(101) surface of α-cristobalite SiO2 with 4.9 chlorine atoms per square nanometer, etch step (*O)3SiCl + HF(g) → (*O)2SiClF + *OH (HF breaking the Si-O back bond), 1.63 nm² cell by r²SCAN+rVV10 => bond length d_Si–F in the product for the bond formed in the reaction 1.59 Å, bond length d_O–H in the product for the bond formed in the reaction 0.96 Å